First-principles data

With hybrid DFT (HSE06), we obtain for ordered SrHg1.5Zn0.5Ga2 in P-4m2, tetragonal a V/N of 23 Å^3/atom.
With PET-MAD-S 1.6 (machine-learned potential), we obtain for Pd6SbTe2 in I4mm a V/N of 19 Å^3/atom.
With DFT (PBEsol), we obtain for BaOsFeO6 in P312 (remark: doubtful) a V/N of 14 Å^3/atom.
Calculations on RuO4 in C2/c, monoclinic (pressure: 1.5 GPa) with r2SCAN+D3(BJ) yield a V/N of 14 Å^3/atom.